Q: What does r2SCAN+rVV10 on rev-vdW-DF2 geometries give for an ordered monolayer of the alkyne C20H38 (Ge-H* + R-C≡CH → Ge-CH=CHR*, R = octadecyl) on (111) face of Ge with one Ge–H bond per top-layer atom (4.81 molecules per nm², 2 per cell) (remark: not checked against measurements)?
A: The reaction energy per molecule relative to the uncoated surface and gas-phase molecules (negative = favorable) is -3.59 eV.

Task: estimate the transition-state theory on r2SCAN+rVV10 with PBEsol's prefactor result for a H monomer on Pd(100) (remark: this method missed its lab check on barriers; the slab's magnetism may be an artefact; only a scale, as the barrier is under 3 kT).
Answer: per-path rate constant for hopping in the lowest-barrier direction at 25 °C 5.7e+10 s⁻¹, per-path rate constant for hopping in the lowest-barrier direction at 100 °C 1.3e+11 s⁻¹, per-path rate constant for hopping in the lowest-barrier direction at 250 °C 3.1e+11 s⁻¹ and per-path rate constant for hopping in the lowest-barrier direction at 400 °C 4.8e+11 s⁻¹

Q: What does LAK ΔSCF on r2SCAN geometries give for the nearest metal to an H on metal at an O vacancy holding one H (charge -1; with two electrons trapped on metals) in amorphous In-Ga-O with In:Ga = 1:1 (remark: not checked against measurements; a learned potential made the glass; without the cell's charged background, about 0.2 eV higher per unit of positive charge; some sites may ionize in a larger cell; some sites aren't minima in HSE06; some sites include a lasting rearrangement of the glass; most sites are probably less stable than at charge +1)?
A: The ΔE<sub>B</sub>(Ga 2p) relative to the Ga average in the defect-free film (mean of 18 sites where the atom is Ga) is -0.13 eV, the min. ΔBE(Ga 2p) (18 Ga sites, vs. mean Ga BE of the defect-free film) is -0.78 eV, the maximum ΔE<sub>B</sub>(Ga 2p) over 18 Ga-occupied sites, referenced to the mean for Ga in the defect-free film is 0.64 eV, the Ga 2p core-level binding energy shift relative to the Ga average in the defect-free film, averaged over the 14 sites bonded to 3 O and 1 H is -0.12 eV and the Ga 2p core-level binding energy shift relative to the Ga average in the defect-free film, averaged over the 4 sites bonded to 4 O and 1 H is -0.17 eV.

Task: estimate the PBE0-D3(BJ)/SMD//B3LYP-D4 result for Hf-O bond cleavage in the Hf(OH)<sub>3</sub>-OTi(OH)<sub>3</sub> cluster model of doped or mixed HfO<sub>2</sub> by HF in aqueous solution (3 further explicit waters, etchant at 1 mol/L, an alternative to the lowest path found, a path on which the metal first binds the new group) (remark: this method missed its lab check; the metal has fewer neighbors than in many solids, so may react far more easily than its film; the metal may hold too few waters; ωB97M-V's barriers on metals are below measured ones; forms with a further bridge, which can be much lower, were left out).
Answer: Gibbs free energy barrier at 25 °C (largest rise from the reactants or any preceding minimum) 84.4 kJ/mol

Task: estimate the DD-r2SCAN result for magnesium at the tin position (Mg<sub>Sn</sub>) in tetragonal rutile stannic oxide (net spin 3 μB at charge +1 and 2 μB at charge 0) (remark: the same atoms are lower as another defect; the spin is unsure; such values missed their lab check).
Answer: vertical emission energy for recombination of a conduction band electron with the defect in charge state +1 1.65 eV and vertical optical transition energy for hole ionization at q = +1 2.34 eV

Task: estimate the harmonic transition-state theory on optB88-vdW//rev-vdW-DF2 result for dissociation of adsorbed Ru(dmpd)2 into adsorbed Ru(CH<sub>3</sub>C(CH)CHC(CH<sub>2</sub>)CH<sub>3</sub>)(dmpd) and adsorbed H on Ru(10-15) carrying 5.9 preadsorbed CO per nm² (1.69 nm² cell, dmpd: 2,4-dimethylpentadienyl) (remark: the same calculation in rev-vdW-DF2 missed its lab check on clean surfaces' barriers; may be too fast, as any rise to the separated fragments isn't counted).
Answer: log10 k<sub>fwd</sub> (s⁻¹) at 200 °C 12.7, log10 k<sub>fwd</sub> (s⁻¹) at 300 °C 12.7 and log10 k<sub>fwd</sub> (s⁻¹) at 400 °C 12.7

Task: estimate the RPBE on rescaled r2SCAN geometries result for a freestanding [110]-oriented nanowire, 0.78 nm in diameter, of TaN (tantalum mononitride) (Fm-3m, no. 225) (14 atoms per repeat, as Ta7N7) (remark: this method missed its lab check on elements' work functions).
Answer: work function 3.95 eV

Q: What does HSE06 on r2SCAN geometries give for an O atom (bonded to 2 In and 2 Zn; 3.82 Å from the defect) at interstitial H (charge +1; as a hydroxyl; nearest metals Ga at 2.4 Å, Ga at 2.5 Å, Ga at 2.5 Å, Zn at 2.6 Å and In at 3.1 Å) in amorphous In-Ga-Zn-O (In:Ga:Zn = 1:3:2) (remark: such values missed their lab check; a learned potential made the glass)?
A: The C_Q (e²qQ/h) of ¹⁷O is -2.25 MHz.